Simulation summary

When CuCdGaS3 (space group Cc, no. 9) (P1-type order, 71% pairs of dissimilar atoms) is calculated with r2SCAN, the E_form is -0.73 eV atom⁻¹.

We ran r²SCAN+D3(BJ) on HfTi2Te6 (space group P-31c, no. 163) and found that its E_form is -0.88 eV atom⁻¹.

When NbW3SSe7 (space group P3m1, no. 156) is calculated with rev-vdW-DF2, the E_form is -0.67 eV atom⁻¹.

We ran PBEsol on lanthanum vanadite (LaVO3) (space group C2/m, no. 12) (remark: doubtful: it relaxed to a cell whose proportions differ from the given one's by over 8%) and found that its E_form is -3.00 eV atom⁻¹.

We ran r2SCAN on CrRhPtPd (space group P4mm) and found that its E_form is -0.22 eV atom⁻¹.

When Pb2CdS2Se (space group C2, no. 5) is calculated with r²SCAN+SOC (remark: doubtful: it includes the strain energy of another functional's geometry), the E_form is -0.59 eV atom⁻¹.

When In2Ga3As2Bi3 (space group Imm2, no. 44) is calculated with PBEsol, the E_form is -0.02 eV atom⁻¹.

When Cs2Te5 (space group C2/m, no. 12) is calculated with r2SCAN, the E_form is -0.69 eV atom⁻¹.